{"formula": "bare Mo(110)", "case": "hexafluoroacetylacetone (enol) adsorbed, 1.12 nm² cell", "xc": "r²SCAN+rVV10", "closest C···Mo contact, C of the molecule to Mo of the surface [Å]": 2.16, "closest O···Mo contact, O of the molecule to Mo of the surface [Å]": 2.10, "adsorption-induced elongation of the molecule's longest-stretched O-C bond [%]": 14, "sum of the Bader net atomic charges over the adsorbed molecule [e]": -1.72}